DFT results

PBE0-D3(BJ)//ωB97X-D3(BJ) run on the gas-phase dissociation Bi(SH)2 → Bi(SH) + SH (remark: not checked against measurements) finished: D_0 = 2.04 eV